We ran HSE06 on B2 NiTi and found that its energy of formation is -0.27 eV/atom. Experiment gives it a formation enthalpy of -67 kJ/mol, or -0.347 eV/atom (B2).
When ZrTl₂Ga (I4/mmm, tetragonal) is calculated with PBEsol, the energy of formation is -0.11 eV/atom.
We ran LDA on Cu2NF (I41/amd) (remark: doubtful: it includes the strain energy of another functional's geometry) and found that its energy of formation is -0.22 eV/atom.
When C₃H₂₀N₄S₁₀ (Fmm2, orthorhombic) is calculated with r2SCAN+D3(BJ), the energy of formation is -0.22 eV/atom.
We ran AM05 on Cr₃Sn (Pm3̄n, cubic) and found that its energy of formation is 0.22 eV/atom.
When lead scandium tantalate (Pmm2, orthorhombic) is calculated with r2SCAN, the energy of formation is -2.61 eV/atom.
When Rb₃TeO₃F₃ (R3, rhombohedral) is calculated with r2SCAN+D3(BJ) (remark: doubtful: it includes the strain energy of another functional's geometry), the energy of formation is -2.21 eV/atom.
We ran PET-MAD-S 1.6 (machine-learned potential) on TiNbWRu₃ (P4mm, tetragonal) and found that its energy of formation is -0.30 eV/atom.
We ran PET-OMAD-S (machine-learned potential) on La4Y2Ge3Se3 (Cm) and found that its energy of formation is -1.38 eV/atom.
We ran MACE-MPA-0 (machine-learned potential) on PSeO (I4/mmm, tetragonal) and found that its energy of formation is -0.11 eV/atom.
We ran OFR2 on La₂Pd₄Al₃Si (P4̄m2, tetragonal) (remark: doubtful: it includes the strain energy of another functional's geometry) and found that its energy of formation is -0.87 eV/atom.
We ran SOGGA on Co3Cu8 (C2/m) (remark: doubtful: it includes the strain energy of another functional's geometry) and found that its energy of formation is 0.12 eV/atom.
We ran MACE-MPA-0 (machine-learned potential) on ScPt2Sn (Cmcm) and found that its energy of formation is -0.95 eV/atom.
When NaUS₄ (R3̄m, rhombohedral) is calculated with PBEsol, the energy of formation is -0.87 eV/atom.
We ran LDA on AgBC₄P₄ (P4̄3m, cubic) (remark: doubtful: it includes the strain energy of another functional's geometry) and found that its energy of formation is 1.20 eV/atom.
When Fe₁₄AlSi (Cmmm, orthorhombic) is calculated with GAM (remark: doubtful: it includes the strain energy of another functional's geometry), the energy of formation is -0.08 eV/atom.
When AsAl₂CNO (R3̄m, rhombohedral) is calculated with PBEsol, the energy of formation is -0.66 eV/atom.
We ran r2SCAN+rVV10 on HfVSe₃Te (P3m1, trigonal) and found that its energy of formation is -1.08 eV/atom.
We ran rev-vdW-DF2 on Ti2S3Se (P3m1) and found that its energy of formation is -1.26 eV/atom.
When Rb₄NaAgLi₂Te₄ (I4̄2m, tetragonal) is calculated with PET-OMat-S (machine-learned potential), the energy of formation is -0.94 eV/atom.
When CrPt5 (Cmmm) is calculated with MS-PBEl (remark: doubtful: it includes the strain energy of another functional's geometry), the energy of formation is -0.24 eV/atom.
We ran mBEEF on LiGe2As3 (Imm2) (remark: doubtful: it includes the strain energy of another functional's geometry) and found that its energy of formation is -0.23 eV/atom.
When CSe2 (P42/mnm) (started as P41212) is calculated with r2SCAN+D3(BJ), the energy of formation is 0.67 eV/atom.
When KNa₂Cl₃ (P3̄m1, trigonal) is calculated with LDA, the energy of formation is -2.02 eV/atom.